Formula & Symmetry & Case & Functional & Remark & Result \\
\hline
Nb(110) + 4.3 N/nm² (adsorbed on the bare surface) & - & reaction N(g) → N(surface), periodic surface cell, 0.92 nm² in area & r2SCAN+rVV10 & this method missed its lab check & coverage-averaged reaction energy, 0 → this coverage -7.87 eV \\
SiCl₄ on Co/Si-terminated CoSi(100) with 0.6 iPr-dad nm⁻² preadsorbed & - & 1.56 nm² cell, iPr-dad: 1,4-diisopropyl-1,4-diazabutadiene & RPBE//rev-vdW-DF2 & the same calculation in rev-vdW-DF2 missed its lab check on clean surfaces; the clean surface's cell may differ in width & change in E_ads with respect to the pristine surface (positive = less strongly bound) 0.20 eV \\
amorphous oxide with a metal composition of In:Ga:Zn = 4:1:1 & - & In atom (bonded to 6 O; 3.60 Å from the defect) at an O vacancy holding one H (charge -1; as H on metal; the missing O was bonded to 3 In; nearest metals In at 1.4 Å, In at 2.2 Å, In at 2.6 Å, In at 3.6 Å and Ga at 3.8 Å) & LAK on r2SCAN geometries & such values missed their lab check, which had only other elements; a learned potential made the glass; metals trap two of the electrons, and in HSE06 such forms are almost never as stable as charge +1; includes a lasting rearrangement of the glass & quadrupole coupling constant C_Q of ¹¹⁵In 195 MHz \\
4H-SiC & P6₃mc & titanium–chlorine complex (Ti(Si)–Cl(C)), 4H polytype, charge +2, spin 1/2, on the quasi-cubic site of C and the quasi-cubic site of Si, about Cs symmetry, nucleus: Si with 4 C at 1.85 to 1.94 Å, 2.67 Å from the atom with the most spin, mean of 2 alike & HSE06 & - & Voronoi spin population of the atom 0.018 electrons; spin-up minus spin-down s occupation in the atom's PAW sphere 0.002 electrons; p contribution to the site's PAW-sphere spin magnetisation -0.002 electrons; d-projected spin magnetization within the atom's PAW sphere 0.009 electrons \\
a single Ag adatom on bare monoclinic HfO2(-111) & - & - & r2SCAN+rVV10 & this method missed its lab check on metal adatoms & adsorption energy referenced to the isolated gas-phase atom (negative if bound) -0.984 eV \\
inward diffusion of O at the Si-terminated TaSi2(10-12) surface & - & the most weakly bound atom of an adsorbed layer of 9.8 O atoms/nm² (10 per cell), with the others left on the surface, from its most stable site up to 2.15 Å deep to that 2.15 to 4.3 Å deep & rev-vdW-DF2 & not checked against measurements; the saddle leads to a state with a displaced host atom & overall classical barrier height (ZPE excluded) 3.84 eV; ΔZPE‡ -0.03 eV; ν0(300 °C) 6.9e+12 s⁻¹ \\
wurtzite Zn0.67Mg0.33O with Ga on 4.17% of the cation sites and compensating vacancies on 2.08% of the cation sites & - & stress-free, one quasi-random Zn29Mg16Ga2O48 cell, single domain & r²SCAN & not checked against measurements & elastic stiffness constant C11 198 GPa; elastic stiffness constant C12 113 GPa; elastic stiffness constant C13 98 GPa; elastic stiffness constant C33 180 GPa; elastic stiffness constant C44 43 GPa \\
hexagonal La2O3 & P-3m1 & Ge on La's site next to Y on La's site, charge 0, spin 1/2, about Cs symmetry, nucleus: O with 1 Ge at 1.92 Å, 2 La at 2.47 Å and 1 Y at 2.51 Å, 1.92 Å from the atom with the most spin & HSE06 & this charge is never the stable one & p contribution to the site's PAW-sphere spin magnetisation 0.105 electrons \\
porous organosilicate glass (SiCOH) with a CH3:Si ratio of 2:3 (Si₂₇C₁₈O₄₅H₅₄ model) & - & reaction Si-CH3 + H2S → Si-SH + CH4 of one molecule with one Si-CH3 bond, one bond chosen for product stability, 1.84 Å long, coordination 3 O + 1 C at the attacked Si and 3 H + 1 Si at the leaving C, angles to the bond at that C 109°, 111°, 113° & rev-vdW-DF2 on r2SCAN+rVV10 geometries & not checked against measurements; the glass is a bond-switching model & encounter complex energy relative to the infinitely separated molecule and glass -0.31 eV \\
bare Co(0001) surface & - & surface Co atom (bonded to 9 Co, and to C and O of the adsorbate; level with the adsorbate-free surface's top heavy atom; one of 3 alike) beside intact adsorbed tricarbonyl(1,3-cyclohexadiene)ruthenium, adsorbate coverage of 1.19 per nm² & r2SCAN on r2SCAN+rVV10 geometries & - & ground-state Bader charge of Co 0.17 e; QTAIM charge of Co in the presence of the core hole, including the hole's charge 0.05 e; ground-state spin moment on the cobalt atom 1.74 Bohr magnetons; Co local spin moment in the core-ionized state 0.45 Bohr magnetons; CLS_max − CLS_min for Co 2p3/2 over like atoms (initial state) 0.09 eV \\
amorphous phase of TiSi₂O₆ & - & one CO molecule, lowest-energy interstitial site of one cell, centre 2.5 Å from the nearest pristine host atom, shortest contact with the host C···Ti 2.41 Å & r2SCAN on r2SCAN+rVV10 geometries & not checked against measurements; a learned potential made the glass; bonds of the glass change; counted from a lower form of the glass & gas insertion energy E_ins (w.r.t. the free gas, negative for binding) -0.18 eV \\
the reaction Al(C2H5)3Cl* → Al(C2H5)3* + Cl* on Al/Cu-terminated θ-CuAl2(101) & - & - & harmonic transition-state theory on rev-vdW-DF2 & this method missed its lab check on barriers; only an estimate, as no saddle converged & 200 °C forward rate constant, log10(k/s⁻¹) 9.6; 300 °C forward rate constant, log10(k/s⁻¹) 10.2; 400 °C forward rate constant, log10(k/s⁻¹) 10.5; log10(k_rev/s⁻¹) at 300 °C, per site at unit coverages 7.4 \\